The (110) surface of wakefieldite (YVO4) (5.0 Å film) was studied in LDA+U (remark: doubtful: it includes the strain energy of another functional's geometry), where its surface energy equals 1.04 J/m2.